Calculated properties

Q: What does r²SCAN-D4/SMD//B3LYP-D4 with no outer waters give for the aqueous conversion of [Ta(C10H12N2O8)(OH)(H2O)] (square antiprismatic, singlet, ligand bound by 2 amine N and 4 carboxyl O) to [Ta(C10H12N2O8)(OH)] (pentagonal bipyramidal, singlet, ligand bound by 2 amine N and 4 carboxyl O) (balanced by liquid water; ligand, in any protonation state: ethylenediaminetetraacetate) (remark: not checked against measurements)?
A: The Gibbs energy change under standard-state conditions at 25 °C is -12.2 kJ/mol.